At the RPBE ΔSCF on r²SCAN+rVV10 geometries level, a surface Mo atom (bonded to 10 Mo, and to W of the adsorbate; level with the adsorbate-free surface's top heavy atom; one of 2 alike) beside reacted WCl5 (split into ClW (on Mo) and 4 × Cl (on Mo)) on clean Mo(110) (coverage 0.89 per nm²) (remark: its lab check passed, but had no case like this; other products may be lower) shows a Mo 3d5/2 binding energy (referenced to the Fermi level, calibrated to one measured line) of 227.48 eV and a Mo 3d5/2 chemical shift referenced to the substrate's own Mo 3d5/2 line of -0.42 eV.